Simulation summary

hexagonal HfBe$_2$ (P6/mmm) by r²SCAN => net magnetic moment μ 0.00 μB/atom